Simulation summary

clean (0001) face of Al2O3 in the alpha phase, Sn atom (bonded to 3 Cl, and to 2 O of the surface) of intact adsorbed SnCl4, coverage 0.73 per nm²; r2SCAN ΔSCF on r2SCAN+rVV10 geometries (remark: not checked against measurements; partly dissociated, with a bond stretched by over 18%; at best metastable, as a reacted form is lower); Sn 3d5/2 binding-energy shift excluding final-state relaxation, relative to Sn coordinated to 4 Cl in gaseous SnCl4: -1.05 eV